Computed values

Within DFT-r2SCAN, a dilute Mg solute in Mn3Co8Si5 (space group Pm-3m) is found to have a solution enthalpy ΔH<sub>sol</sub> of magnesium of -0.02 eV, a Mg solution enthalpy at saturation of 0.09 eV and a change in supercell volume due to one Mg atom of 2.3 Å³.
Within DFT-HSE06, ordered W<sub>0.875</sub>Mo<sub>0.125</sub>Se<sub>2</sub> (space group P-6m2) is found to have a theoretical band gap with SOC of 1.40 eV.
Sulfur in an interstitial position in MgF<sub>2</sub> (space group Pbcn) was studied in the study of a defect (r2SCAN, against HSE06's band edges), where its defect formation energy for a midgap Fermi level, minimized over the allowed atomic chemical potentials equals 5.76 eV and its interstitial formation energy at mid-gap (elemental reference) equals 5.76 eV.
pyrochlore iridate Y<sub>2</sub>Ir<sub>2</sub>O<sub>7</sub> was studied in r2SCAN+rVV10, where its net spin moment equals 0.18 μB per atom.
Li<sub>8</sub>CrO<sub>6</sub> (space group P6<sub>3</sub>cm) was studied in DFT-HSE06, where its theoretical VBM–CBM gap equals 4.06 eV.
Ba3BiRu2O9 (space group C2/c) was studied in DFT-r2SCAN, where its ΔE<sub>f</sub> equals -2.04 eV atom⁻¹.
Within DFT-r2SCAN, the (10-11) surface of MnPdGe (space group P-62m) is found to have an electron work function of 4.40 eV.
Within r2SCAN+rVV10, InGeTe (space group R-3m) is found to have an elastic shear modulus of 19 GPa and a Young's modulus E of 46 GPa.
ordered Ga<sub>0.75</sub>Al<sub>0.25</sub>P (space group I-42m) was studied in TASK, where its theoretical E<sub>g</sub>,dir^TASK − E<sub>g</sub>,fund^TASK equals 0.12 eV.
Nitrogen in an interstitial position in G-La<sub>2</sub>Si<sub>2</sub>O<sub>7</sub> (space group P2<sub>1</sub>/c) was studied in DFT-r2SCAN (remark: with one O atom pushed out of its site, with the framework broken), where its binding energy of an extra nitrogen atom to the host lattice equals -3.89 eV.
ZrRu<sub>2</sub> (space group P6<sub>3</sub>/mmc) was studied in DFT-r2SCAN, where its theoretical density equals 9.93 g/cm^3, its ΔE vs. competing phases equals 80 meV per atom, its cohesive energy equals 6.49 eV atom⁻¹ and its density of states at the Fermi level equals 0.96 per eV per atom.
Within r2SCAN+rVV10, the ordered In<sub>0.75</sub>Ga<sub>0.25</sub>Sb (001) surface (space group I-42m) is found to have a surface formation energy of 0.73 J/m^2.